Simulation summary

At the r²SCAN level, the (102) facet of MgIn2SnAs4 (I-42m) (remark: on (102), N next to Sn, H to As) shows a DFT-r2SCAN reaction barrier for NH3 dissociation from the adsorbed molecular precursor of 1.37 eV, a r2SCAN activation energy for NH3 dissociation from the gas phase of 0.15 eV, a dissociative chemisorption energy of NH3 with fragments on neighbouring sites at the r²SCAN level of -0.34 eV and a NH3 dissociation TS energy (r2SCAN) of 0.149 eV. At the r2SCAN+rVV10 level, MgCrN2 (R-3m) shows an E_f of -0.92 eV per atom. At the r²SCAN level, BaCu4Ge2 (R-3m) shows a mass per unit volume of 7.08 g/cm^3, an energy relative to the most stable decomposition products of 48 meV atom⁻¹, a cohesive energy per atom of 3.85 eV per atom and a Fermi-level density of states of 0.33 per eV per atom. According to r2SCAN+rVV10, Ruddlesden-Popper Sr3Fe2O6 (I4/mmm) has a mass per unit volume of 5.24 g/cm^3, an energy relative to the most stable decomposition products of -25 meV atom⁻¹ and a cohesive energy per atom of 5.56 eV per atom. According to r²SCAN, the (001) surface of CaDy3Mn4Si4 (P4mm) has a surface energy γ of 0.66 J/m². According to r2SCAN+U, a v_{Mo}^{×} center in Sc3MoO6 (R-3) (Mo-rich) has a formation enthalpy of 3.63 eV. At the r²SCAN level, Ni3PdSi4 (P21/m) shows an elongation of the Wulff polyhedron of 1.11, a flatness of the equilibrium crystal shape of 1.08, a largest {hkl} Wulff area fraction of 13.8 %, a Wulff-averaged surface energy of 1.63 J/m², a nanoparticle formation energy (size 5 nm) of -0.299 eV per atom and a Wadell sphericity of the Wulff polyhedron of 0.94. According to r²SCAN, Ru2Zn2B (Cmcm) (remark: the magnetic order is undecided) has a maximum local moment m_max of 0.24 μB, a magnetization of 0.00 T, a magnitude of the spin polarisation P at the Fermi energy of 0.00 % and an energy change from FM to the most stable non-FM ordering of -1 meV per magnetic atom. According to RPBE, the (110) facet of ScNi4Zn (F-43m) (slab: large) has an E_ads(S) from RPBE of -1.833 eV. According to r2SCAN+rVV10, KSr2TaO5 (Immm) has a V/N of 15.7 Å³ per atom. At the r²SCAN level, SbPO4 (P21/m) shows an ε_∞ (r2SCAN) of 3.50. According to r2SCAN, against HSE06's band edges, a Ni_{i} center in Sr4Ti3O10 (I4/mmm) has a deepest defect energy level (above the VBM or below the CBM, whichever is closer) of 1.07 eV. According to r2SCAN+rVV10, harmonic, Hg4TeS3 (Pmn21) has a r2SCAN frequency of the lowest optical mode at Γ (negative values denote imaginary frequencies) of 10 cm-1, a frequency of the top phonon branch at Γ at the r2SCAN level, ignoring LO-TO splitting of 274 cm-1, a softest cell-doubling zone-boundary phonon in r2SCAN (imaginary frequencies given as negative) of 6 cm-1, a r2SCAN imaginary soft-mode frequency (most negative value, 0 if none) of 0 cm-1, a maximum phonon frequency (r2SCAN) of 276 cm-1 and a r²SCAN mean phonon frequency of 129 cm-1. According to HSE06, Pr7HfNi8Bi8 (F-43m) (remark: 4f levels left out) has a computed energy band gap of 0.00 eV. At the HSE06 level, Zn2InPN4 (I-4) shows a V/N of 11.6 Å³ per atom. At the r2SCAN+U level, Ca4Fe3CrO10 (P21/c) shows a maximum local moment m_max of 3.92 μB, a magnetization of 0.00 T and an energy change from FM to the most stable non-FM ordering of -123 meV per magnetic atom.